Calculated properties

## amorphous SiO2 with 4.1 OH/nm², reaction O-H* + HfCl4 → O-HfCl3* + HCl at a full inhibitor layer of butyltrihydroxysilane (bound by Si(nBu)(OH)3 + H* → SiC4H11O2* + H2O; 2.8 per nm²), less one molecule per cell,, 10 Pa gas pressure, 1.45 nm² cell
transition-state theory on HSE06-D3(BJ)//r²SCAN+rVV10 results
remark: not checked against measurements; one patch of a glass that a learned potential made; the slab has a lower form; the top may be a constrained point on the way into the layer; with estimated vibrations
log10 of the net turnover frequency in s⁻¹ at 150 °C, neglecting competing reactions: 4.1
log10 of the net turnover frequency in s⁻¹ at 250 °C, neglecting competing reactions: 4.1
log10 of the net turnover frequency in s⁻¹ at 350 °C, neglecting competing reactions: 4.1